Simulation summary

Q: What does ωB97M-V//ωB97X-D3(BJ) give for the gas-phase dissociation SiMeF2⁺ → SiF2 + CH3⁺ (remark: not checked against measurements)?
A: The energy change on dissociation at 0 K is 3.84 eV.

Task: estimate the HSE06 on r²SCAN geometries result for an O atom (bonded to 1 Ga and 2 Zn at 1.83 to 1.97 Å) in amorphous In-Ga-Zn oxide (In:Ga:Zn = 1:3:6) (defect-free, quenched sample 4) (remark: such values missed their lab check; a learned potential made the glass).
Answer: ¹⁷O QCC (C_Q) 6.49 MHz

Q: What does LAK on r²SCAN geometries give for an In atom (bonded to 6 O at 2.07 to 2.30 Å) in a-In–Ga–Zn–O with cation ratio In:Ga:Zn = 5:1:3 (quenched sample no. 2, free of defects) (remark: such values missed their lab check, which had only other elements; a learned potential made the glass)?
A: The indium-115 quadrupolar coupling C_Q is -207 MHz.

Q: What does transition-state theory with Eckart tunneling on PBE0-D3(BJ)//ωB97X-D3(BJ) give for the gas-phase protolysis Mo(CH2CHCH2)Cp(CO)2 + HCOOH → Mo(HCOO)Cp(CO)2 + CH3CHCH2 (remark: the same calculation in ωB97M-V missed its lab check on rates; a lower saddle may exist)?
A: The log₁₀ of the rate coefficient in cm³ molecule⁻¹ s⁻¹ at 100 °C in the high-pressure limit is -30.8, the log₁₀ of the rate coefficient in cm³ molecule⁻¹ s⁻¹ at 200 °C in the high-pressure limit is -27.3, the log₁₀ of the rate coefficient in cm³ molecule⁻¹ s⁻¹ at 300 °C in the high-pressure limit is -25.0 and the log₁₀ of the rate coefficient in cm³ molecule⁻¹ s⁻¹ at 400 °C in the high-pressure limit is -23.4.

Task: estimate the transition-state theory on HSE06-D3(BJ)//r²SCAN+rVV10 result for the reaction C4H9S* → C4H8 + SH* at a full inhibitor layer of butanethiol (bound by BuSH + NH2* → C4H9S* + NH3; 3.4 per nm²) on NH2- and H-passivated Si(100)-(2×1) with one of each on every dimer and the NH2 groups lined up on a single side of the row (1.18 nm² periodic slab model) (remark: r2SCAN+rVV10 missed its lab check on layers' densities and losses).
Answer: lg(r_net / s⁻¹) per site, competing pathways excluded, T = 150 °C -16.2, lg(r_net / s⁻¹) per site, competing pathways excluded, T = 250 °C -10.3, lg(r_net / s⁻¹) per site, competing pathways excluded, T = 350 °C -6.3 and lg(r_net / s⁻¹) per site, competing pathways excluded, T = 450 °C -3.3

Task: estimate the ωB97X-D3(BJ) result for gaseous MoBr(CO)4⁻ (singlet, anion of: bromotetracarbonylmolybdenum).
Answer: ∠(C–Mo–C)_max 173 degrees

Q: What does RPBE//r²SCAN+rVV10 give for an inhibitor layer of dichlorodimethylsilane (bound by SiMe2Cl2 → SiC2H5Cl2* + ½ H2) on bare Ru(0001) surface (1.57 nm² periodic slab model) (remark: r2SCAN+rVV10 missed its lab check on layers' densities and losses; a denser layer of further products may form; a molecule has in effect broken)?
A: The number of molecules per unit area at saturation (until sites run out or further molecules gain over 0.6 eV less than the first) is 2.5 molecules per nm².

Task: estimate the r²SCAN-D4//ωB97X-D3(BJ) result for the gas-phase dissociative ionization e⁻ + Ru(CO)4(SMe2) → Ru(CO)3(SMe2) + CO⁺ + 2 e⁻ (remark: not checked against measurements).
Answer: reaction threshold energy from thermochemistry at 0 K 15.19 eV

Q: What does r²SCAN+rVV10 give for the HfI4 adsorption complex on O-terminated TiN(111), with the O overlayer continuing the N sublattice at 1 ML and one third of its atoms bonded to H (not dissociated, surface concentration 1.08E14 cm-2) (remark: an idealized termination)?
A: The q_ads (Bader, net) is 0.09 e and the Φ(with adsorbate) − Φ(without adsorbate) is 1.96 eV.

Q: What does r2SCAN give for O-site As in monoclinic hafnium(IV) oxide [P2_1/c] (3-fold O site, q = -1, relaxed with As off-center)?
A: The interatomic distance from As to each of its 2 nearest Hf among the neighbours of As and of its original site is 2.43 Å, the longitudinal force constant between As and each of the 2 nearest Hf atoms neighboring it or its starting site is 13.0 eV/Å², the d(As–Hf) for the 3rd closest Hf neighboring As or its starting site is 2.63 Å, the k_stretch(As–Hf) for the 3rd closest Hf to As among those adjacent to it or to its initial site is 5.2 eV/Å², the d(As–O) for the nearest O atom among the neighbours of As and of its original site is 2.81 Å and the As–O bond-stretching force constant (closest O atom among the neighbours of As and of its original site) is 3.9 eV/Å².

Task: estimate the r²SCAN+rVV10 result for the reaction Si-H + HF → Si-F + H2 of one molecule with one Si-H bond in silicon-rich hydrogenated amorphous silicon nitride (SiN:H) with 13% H (modelled as Si52N56H16) (mean over 3 typical bonds) (remark: barely checked against measurements; the glass is a bond-switching model; probably about 0.2 eV too low, to judge by coupled cluster on molecules).
Answer: energy of the transition state with respect to the separated reactants (free molecule and glass) 1.16 eV and activation barrier ΔE‡ referenced to the molecule's most stable precursor state at the bond 1.53 eV

Q: What does r²SCAN-D4/SMD//B3LYP-D4 give for F⁻-induced Nb–O bond scission in the Nb2O5 model cluster NbO(OH)2-ONbO(OH)2 in water (1 M etchant, 3 more waters treated explicitly, bond from the metal to the incoming group forms first) (remark: this method missed its lab check; the change with temperature is unreliable; the metal has fewer neighbors than in many solids, so may react far more easily than its film; the metal may hold too few waters; ωB97M-V's barriers on metals are below measured ones; forms with a further bridge, which can be much lower, were left out)?
A: The decadic logarithm of the Eyring–Polanyi rate per bond in s⁻¹ at 80 °C with etchant at 1 mol dm⁻³ is 6.1.